crystal	space group	system	method	remark	result
La6InPb2	P-62m	-	vdW-DF-C09	doubtful: it includes the strain energy of another functional's geometry	E_form -0.41 eV/atom
HfSnPtSe6	-	sheet	r2SCAN+D3(BJ)-ATM	-	ionization energy 6.04 eV
SrBe2PAs	I4mm	(100) surface, 3.7 Å film	HSE03	doubtful: it includes the strain energy of another functional's geometry	γ_surf 0.57 J/m²
TaMoSi	Ima2	(010) surface, 6.0 Å film	PET-OMat-S (machine-learned potential)	-	γ_surf 2.81 J/m²
Sb2AsS2	C2/m	Ga(As) center, 25% Ga-doped	r2SCAN+rVV10	-	lattice parameter along the a axis 10.97 Å; unit cell dimension b 4.017 Å; lattice parameter c 12.48 Å; mean dopant-site bond length (CN = 3) 2.557 Å; change in cell volume per atom 1.765 %
Ta3TiC4	-	(11-20) film, ~8 Å thick ({110} of the parent cubic lattice), outermost Ta replaced by Nb	hybrid DFT (HSE06)	-	near-Fermi-level density of states (DOS, window half-width ≈ 0.2 eV) 0.237 states/eV per atom
Ca2SiO4	C2/c	-	HISS	-	calculated smallest direct gap 7.136 eV
PtNi3Al6	P3m1	-	DFT (r2SCAN)	-	E_form -0.75 eV/atom